Calculated properties

Calculations on the gas-phase reaction CuI → Cu + I with PBE0-D3(BJ) yield an interatomic distance from copper to the iodine atom of the leaving ligand in the reactant of 2.343 Å, a total Wiberg-Mayer bond order to the leaving ligand of 0.83, a reciprocal of the compliance constant of the bond that breaks of 172 N/m, a sum of Bader atomic charges over the leaving ligand in the reactant of -0.39 e and a ΔE_elec for dissociation into unrelaxed fragments of 296 kJ mol⁻¹.